NbWPd (space group P4/nmm) | r2SCAN | reflectance at a wavelength of 450 nm 58 % | reflectance at a wavelength of 550 nm 60 % | reflectance at a wavelength of 633 nm 59 % | reflectance at a wavelength of 650 nm 58 %
SrPt3Ge (strontium platinum germanide) (space group P4/nmm, #129) | r2SCAN | reflectance at a wavelength of 450 nm 56 % | reflectance at a wavelength of 550 nm 62 % | reflectance at a wavelength of 633 nm 62 % | reflectance at a wavelength of 650 nm 62 %
Li2MnNpCl8 (lithium manganese neptunium chloride) (space group P2/m, #10) | r2SCAN+U+rVV10 | theoretical band gap E_g 1.49 eV
Sr2Au4Sn3Sb (strontium gold tin antimonide) (space group P-4m2, #115) | r2SCAN | gold 5d occupation number per atom 9.7 | occupied Au 5d band centre relative to E_F -4.98 eV | tin 5s occupation number per atom 1.7 | occupied Sn 5s band centre relative to E_F -7.41 eV | tin 5p occupation number per atom 3.2 | occupied Sn 5p band centre relative to E_F -3.00 eV